Simulation summary

- Si vacancy close to the SiO2/4H-SiC interface, SiO2 covering both polar faces of the 4H-SiC, 5.8 Å into the 4H-SiC from interface 1, the Si face, (0001), of 4H-SiC against SiO2, at a site bonded to 4 C: DFT-HSE06 (remark: one site in one model; the defect moves or rebonds away from this site; this method missed its lab check) isotropic C-13 hyperfine coupling of the atom with the largest spin density, charge state 0 56.9 MHz